Simulation summary

monoclinic In<sub>2</sub>CdGeN<sub>4</sub> in Pc, No. 7
functional: DFT (r2SCAN)
E<sub>form</sub>: -0.09 eV atom⁻¹

rhombohedral Bi<sub>2</sub>Pd<sub>2</sub>ScLa in R3m, No. 160
functional: DFT-PBEsol
E<sub>form</sub>: -0.90 eV atom⁻¹

monoclinic Sm<sub>2</sub>GeO<sub>5</sub> in P2<sub>1</sub>/c, No. 14
functional: DFT (r2SCAN)
E<sub>form</sub>: -3.12 eV atom⁻¹

V2CoNi in I4/mmm
functional: OFR2
E<sub>form</sub>: -0.18 eV atom⁻¹